low-cristobalite SiO$_{2}$(101) (single-silanol coverage: 4.9 nm⁻²), band of the O-H stretch of weakly hydrogen-bonded OH bonded to Si (one mode per cell) at the reacting site after the step O-H* + Hf(MeCp)2Me(OMe) → O-Hf(MeCp)2Me* + MeOH, 1.6 nm² supercell by rev-vdW-DF2 (remark: not checked against measurements; the product may have lower forms) -> infrared intensity (per cell, field normal to the surface) 13 km/mol